| Crystal | System | Theory | ECN(Al) | Mean bond length of aluminum atoms [Å] | ECN(Sc) | Mean bond length of scandium atoms [Å] | ECN(N) | Mean bond length of nitrogen atoms [Å] |
|---|---|---|---|---|---|---|---|---|
| zinc-blende Al₀.₈₃Sc₀.₁₇N with charge-compensating vacancies on 2.08% of the cation sublattice and 2.08% of the N sublattice | cell and ions relaxed to zero stress, single Al₃₉Sc₈N₄₇ SQS cell | r2SCAN+rVV10 | 3.9 | 1.894 | 3.8 | 2.062 | 3.8 | 1.912 |